compound & space group & method & result \\
\hline
Na5CmO4 & Immm & r2SCAN shifted to the HSE06 gap & static index of refraction (electronic only) 1.78; electronic contribution to the dielectric constant 3.17; refractive index at 589 nm 1.84; long-wavelength Δn 0.068; birefringence at 589 nm 0.086; direct absorption edge (α = 1 μm⁻¹) 2.86 eV \\
K2MnHf2Te6 & C2/m & r2SCAN+rVV10 shifted to the HSE06 gap & static index of refraction (electronic only) 2.98; electronic contribution to the dielectric constant 8.91; refractive index at 589 nm 2.74; long-wavelength Δn 0.600; birefringence at 589 nm 0.236; direct absorption edge (α = 1 μm⁻¹) 1.43 eV \\
CsSeO3F & P21/c & r2SCAN shifted to the HSE06 gap & static index of refraction (electronic only) 1.59; electronic contribution to the dielectric constant 2.52; refractive index at 589 nm 1.60; long-wavelength Δn 0.041; birefringence at 589 nm 0.044; Abbe number V_d 56 \\
CaMn2SnO6 & R3 & r2SCAN+U shifted to the HSE06 gap & static index of refraction (electronic only) 2.48; electronic contribution to the dielectric constant 6.14; refractive index at 589 nm 3.27; long-wavelength Δn 0.037; birefringence at 589 nm 0.131; direct absorption edge (α = 1 μm⁻¹) 1.88 eV \\
RbGdTe2 & R-3m & r2SCAN+rVV10 shifted to the HSE06 gap & static index of refraction (electronic only) 2.48; electronic contribution to the dielectric constant 6.17; refractive index at 589 nm 2.84; long-wavelength Δn 0.166; birefringence at 589 nm 0.389; direct absorption edge (α = 1 μm⁻¹) 2.27 eV \\
Rb2PdRh2S4 & Fmmm & r2SCAN shifted to the HSE06 gap & static index of refraction (electronic only) 2.82; electronic contribution to the dielectric constant 7.93; refractive index at 589 nm 2.85; long-wavelength Δn 0.787; birefringence at 589 nm 0.461; direct absorption edge (α = 1 μm⁻¹) 1.27 eV \\
LiSr3TaO6 & R-3c & r2SCAN shifted to the HSE06 gap & static index of refraction (electronic only) 1.89; electronic contribution to the dielectric constant 3.59; refractive index at 589 nm 1.93; long-wavelength Δn 0.004; birefringence at 589 nm 0.005; Abbe number V_d 38 \\
CoAl4B2O10 & P21/c & r2SCAN+U shifted to the HSE06 gap & static index of refraction (electronic only) 1.74; electronic contribution to the dielectric constant 3.01; refractive index at 589 nm 1.75; long-wavelength Δn 0.008; birefringence at 589 nm 0.009; Abbe number V_d 81 \\
C6H9N3O5 & P-1 & r2SCAN+rVV10 shifted to the HSE06 gap & static index of refraction (electronic only) 1.69; electronic contribution to the dielectric constant 2.86; refractive index at 589 nm 1.73; long-wavelength Δn 0.393; birefringence at 589 nm 0.430; Abbe number V_d 26 \\
C15H10N4O2 & P-1 & r2SCAN+rVV10 shifted to the HSE06 gap & static index of refraction (electronic only) 1.86; electronic contribution to the dielectric constant 3.47; refractive index at 589 nm 1.93; long-wavelength Δn 0.450; birefringence at 589 nm 0.512; Abbe number V_d 17 \\
CsBaSbF6 & P3 & r2SCAN shifted to the HSE06 gap & static index of refraction (electronic only) 1.63; electronic contribution to the dielectric constant 2.66; refractive index at 589 nm 1.65; long-wavelength Δn 0.033; birefringence at 589 nm 0.037; Abbe number V_d 49 \\
Cs3K2AuAs2 & R-3m & r2SCAN+rVV10 shifted to the HSE06 gap & static index of refraction (electronic only) 2.53; electronic contribution to the dielectric constant 6.42; refractive index at 589 nm 3.15; long-wavelength Δn 0.387; birefringence at 589 nm 0.748; direct absorption edge (α = 1 μm⁻¹) 1.99 eV \\